First-principles data

1. hydrogenated amorphous SiCN with 21 atomic percent hydrogen (simulated as Si46N32C26H28), one HF molecule, at one cell's bottleneck, in a ring of 10 Si, 4 C and 6 N atoms, centred 2.23 Å from the nearest atom of the undisturbed glass, closest contact H to H 2.03 Å: transition-state theory on r2SCAN+rVV10 (remark: not checked against measurements; the glass is a bond-switching model; may hold only below about 10^-1 Pa; for the intact gas, which may also react with the glass; uncertain by an order of magnitude or more; a real film may be far more permeable) base-10 logarithm of the gas permeability of that cell in mol/(m·s·Pa) at 25 °C in the dilute limit -9.2
2. the aqueous equilibrium [Ru(OH)(H2O)5]⁺ ⇌ [Ru(OH)2(H2O)4] + H⁺: LC-ωPBE-D3(BJ)/SMD//B3LYP-D4 with no outer waters and a literature proton hydration energy (remark: the same calculation in ωB97M-V/SMD missed its lab check; the method's mean absolute error on like measurements is 4.1 log units) acid dissociation constant (pKa) at 25 °C 16.0
3. 4H-silicon carbide, C–Ge defect pair (C_Si–Ge_Si), 4H polytype, charge 0, Cs symmetry, local vibrational mode: the 3rd highest of 4, in a phonon gap: PBEsol at r2SCAN's lattice (remark: its lab check passed, but had no case like this) wave number within the harmonic approximation 706 cm^-1
4. gaseous Ni(EtCp)⁺, triplet, cation of: (ethylcyclopentadienyl)nickel: ωB97X-D3(BJ) (remark: a ground state's spin is unsure) Ni Hirshfeld charge 0.55 e, sum of Hirshfeld atomic charges over the ethylcyclopentadienyl ligand 0.45 e, integrated spin density on the Ni atom (Hirshfeld partitioning) 1.34, Hirshfeld spin population on the ethylcyclopentadienyl ligand 0.66
5. (111) face of bare copper, ordered monolayer of the alcohol C12H26O (R-OH → RO* + ½ H2, R = dodecyl), 4.55 molecules per nm², 1 per cell: rev-vdW-DF2 (remark: this kind of calculation missed its lab check; such tilts were far too large) off-normal tilt of the molecular chains 38 deg
6. hydroxylated monoclinic HfO2(-111), with 2.3 terminal OH and 2.3 bridging OH per nm², gain peak (mostly the O-H stretch of hydrogen-bonded OH bonded to two Hf; the lower in wavenumber of 2 such) in the infrared difference spectrum (after less before, reacting groups only, field normal to the surface, 20 cm-1 line width) of the step O-H* + HfI4 → O-HfI3* + HI, 1.3 nm² cell: r2SCAN+rVV10 (remark: such values missed their lab check in r2SCAN+rVV10; the product may have lower forms) wave number (harmonic) 2973 cm^-1
7. gaseous Cr(CO)5, name: pentacarbonylchromium: PBE0-D3(BJ)//ωB97X-D3(BJ) vertical IP 8.23 eV
8. dissociation of adsorbed CH2CNHCH2 into adsorbed CH2CNHCH and H on Co(0001): rev-vdW-DF2 (remark: this method missed its lab check) reaction barrier measured from the adsorbed reactant 0.41 eV
9. gas-phase reaction Mo(O)HF2 → MoOF + HF: PBE0-D3(BJ)//ωB97M-V (remark: not checked against measurements; the products need a change of spin) one-step activation enthalpy at 298 K 223.8 kJ mol⁻¹
10. silicon (Si), Te–O defect pair (Te_Si–O_i), charge +1, Cs symmetry: RPBE at r2SCAN's lattice mean O–Si distance over 2 neighbors of the defect O atom in a 64-site cell with one k-point 1.636 Å
11. amorphous InGaZnO4, Zn atom (bonded to 4 O at 1.93 to 2.03 Å) (the higher in coupling of 2 such), defect-free, quenched sample 8: LAK on r2SCAN geometries (remark: such values missed their lab check; a learned potential made the glass) ⁶⁷Zn quadrupolar coupling constant C_Q 17.0 MHz
12. Si-Si bond cleavage in Si(SiH3)2(OH)-SiH3 (a cluster model of silicon) by OH⁻ in aqueous solution, 3 further explicit waters, etchant at 1 mol/L, associative path: ωB97M-V/C-PCM//B3LYP-D4 (remark: this method missed its lab check; the change with temperature is unreliable) common logarithm of the transition-state theory (TST) rate per bond per second in 1 molar etchant at 80 °C 4.9
13. the aqueous oxidation of the In-Sb bond of InCl2(H2O)-SbH2 (a cluster model of InSb) by H2O2, 3 further explicit waters, etchant at 1 mol/L, multistep oxidation: r2SCAN-D4/SMD//B3LYP-D4 (remark: this method missed its lab check; B3LYP-D4 and ωB97M-V disagree, so the saddle may be misplaced; the metal has fewer neighbors than in many solids, so may react far more easily than its film; the metal may hold too few waters; ωB97M-V's barriers on metals are below measured ones) free energy of activation ΔG_act (25 °C, max. rise from reactants or any prior minimum) 59.0 kJ mol⁻¹, common logarithm of the transition-state theory (TST) rate per bond per second in 1 molar etchant at 25 °C 2.5
14. isolated neutral Cu–As atom pair, lowest electronic state found, relative to the separate atoms: scalar-relativistic PBE0 (remark: not checked against measurements) E_int at R = 2 Å -1.695 eV
15. gaseous SnH3(NEt2)⁻, doublet, anion of: (diethylamido)trihydridotin: ωB97X-D3(BJ) (remark: the ion is at best metastable) smallest tin–hydrogen internuclear separation (central atom to ligand) 1.753 Å, longest Sn–H distance from the central atom to a ligand 1.859 Å, tin–nitrogen distance 2.273 Å, smallest ∠(H–Sn–H) 95 deg, maximum H-Sn-H angle 103 deg, smallest H–Sn–N valence angle 89 deg
16. GaN in the flat-layer P6_3/mmc-type hexagonal structure (planarity imposed), 33.3% of cation sites occupied by La, clamped to the wurtzite phase's (0001) plane at +2% biaxial strain, one quasi-random Ga32La16N48 cell: r2SCAN+rVV10 (remark: not checked against measurements) energy relative to the wurtzite film 295.5 meV per formula unit